the reaction CH3CH(CH3)OH* → CH3CH(CH3)O* + H* on Rh(111) precovered with 6.0 Cl per nm², 1.01 nm² cell | harmonic transition-state theory on r2SCAN+rVV10//rev-vdW-DF2 (remark: the same calculation in rev-vdW-DF2 missed its lab check on clean surfaces' barriers; the slab's lower magnetic state isn't used; may be too fast, as any rise to the separated fragments isn't counted) | log10 of the forward rate constant in s⁻¹ (200 °C): 1.4 | log10 of the forward rate constant in s⁻¹ (300 °C): 3.3 | log10 of the forward rate constant in s⁻¹ (400 °C): 4.7
NbN [P-6m2], Fe migration by the vacancy mechanism, on N's site, paired with a vacancy of N | DFT (r2SCAN) (remark: this method missed its lab check) | activation energy of diffusion at a fixed vacancy concentration: 1.53 eV
SiMe2(NMe2)2 adsorbed on 4H-SiC(0001), with one H on each top Si atom, molecular adsorption, coverage 1.02 nm⁻² | rev-vdW-DF2//r2SCAN+rVV10 (remark: not checked against measurements) | adsorption energy (negative if bound): -0.41 eV
hydroxylated (101) face of α-cristobalite SiO₂ with 4.9 OH nm⁻² present as single silanols, band of the O-H stretch of weakly hydrogen-bonded OH bonded to Si (the higher in wavenumber of 2 such; one mode per cell) at the reacting site after the step Hf-O-H* + AlMe3 → Hf-O-AlMe2* + CH4 (earlier: HfCl4 binds at O-H and loses Cl as HCl, then H2O replaces the grafted group's Cl with OH, releasing HCl (three times)), slab model with a cell area of 1.6 nm² | r2SCAN+rVV10 (remark: such values missed their lab check in r2SCAN+rVV10; the product may have lower forms) | harmonic wavenumber: 3770 cm-1 | harmonic wavenumber with D in place of H: 2746 cm-1
beta-Ga2O3 [C2/m], Be on Ga's site next to S on O's site, in its lowest form at each charge | DD-r2SCAN (remark: not checked against measurements) | lowest principal value of the elastic dipole (positive if it expands the crystal) (charge +3, Fermi level at the valence band top): 2.0 eV | middle principal value of the elastic dipole (positive if it expands the crystal) (charge +3, Fermi level at the valence band top): 9.1 eV | highest principal value of the elastic dipole (positive if it expands the crystal) (charge +3, Fermi level at the valence band top): 31.2 eV
SiH(CH₃)₃ + CH₃CH₂OH → SiH(CH₃)₂(OCH₂CH₃) + CH₄ (gas-phase protonolysis) | ωB97X-D3(BJ) | Si-O distance (new bond in the first product): 1.65 Å | Si-O Mayer bond order (new bond in the first product): 1.12 | Hirshfeld charge on the Si in the first product: 0.41 e | H-C distance (new bond in the second product): 1.10 Å | H-C Mayer bond order (new bond in the second product): 1.00
RuSi [Pm-3m], under a constant hydrostatic pressure of 8 GPa, in tension along [111], other stresses relaxed, stress and strain counted from the hydrostatic state | DFT (r2SCAN) | transverse strain (along [1-10], at 1% tensile strain): -0.4 % | transverse strain (along [1-10], at 2.5% tensile strain): -0.8 % | transverse strain (along [1-10], at 5% tensile strain): -1.6 % | transverse strain (along [1-10], at 7.5% tensile strain): -2.2 %
polar o-Hf₀.₇₅Zr₀.₂₅O₂ with 3.12% of the cations replaced by Ge, stress-free, single Hf₂₃Zr₈GeO₆₄ special quasirandom structure, lowest-barrier path found without constraints for polarization reversal in 32 formula units | DFT (PBEsol) (remark: not checked against measurements) | switching barrier: 39.7 meV per formula unit
Zn_Hf near the a-HfO₂/a-InGaZn₄O₇ interface, at a depth of 2.5 Å in amorphous HfO₂ from interface 1, 7-fold coordinated by O | DFT (r2SCAN) (remark: one site in one model; a metastable level in HSE06; involves a charge at which the stack's own anions bond to each other; not converged with the cell's size; the same calculation in HSE06 missed its lab check) | transition level above valence band of amorphous InGaZn4O7 (+2/+1): 1.17 eV
bulk diffusion of carbon in bcc tantalum | DFT (r2SCAN) (remark: this method missed its lab check) | migration barrier of the interstitial C: 1.58 eV
hexagonal AlN (aluminum nitride) [P6₃mc, No. 186], aluminum recoil atom, wurtzite phase, 106 eV PKA bonded to 4 N, 192 atoms, T = 0 K, launched ~3° off [0001] and 3° off the vector to a bonded neighbor, aimed to miss the N atom 1.9 Å ahead by 0.1 Å, one MD run | r2SCAN molecular dynamics | kinetic energy of the struck atom (at 405.05 fs): 0.05 eV | kinetic energy of the struck atom (at 608.88 fs): 0.12 eV
the reaction Si2H6* → SiH3SiH2* + H* on Si-terminated C54-TiSi2(111) precovered with 5.9 I per nm², 1.36 nm² cell | optB88-vdW//rev-vdW-DF2 (remark: the same calculation in rev-vdW-DF2 missed its lab check on clean surfaces' barriers; the surface itself rearranges; the layer rearranges into a higher form than its reference, and a lower one may exist; the layer has a lower arrangement that the search missed) | reverse activation barrier from the separately adsorbed products: 0.81 eV